Computed values

We ran r²SCAN+rVV10 on C$_6$H$_{10}$ClNO (space group C2/c) and found that its absolute value of the nuclear quadrupole coupling constant of nitrogen is 3.19 MHz, its frequency of the uppermost N NQR line is 2.82 MHz, its V$_{zz}$ at the Cl nucleus is 34.6 ×10²¹ V/m², its Cl quadrupolar asymmetry parameter η$_Q$ is 0.03, its absolute value of the nuclear quadrupole coupling constant of chlorine is 68.3 MHz and its frequency of the uppermost Cl NQR line is 34.2 MHz.

We ran DFT (r2SCAN) on Pd$_2$Au$_5$In intermetallic (space group Pbam) and found that its absolute value of the nuclear quadrupole coupling constant of indium is 122 MHz and its frequency of the uppermost In NQR line is 20.3 MHz.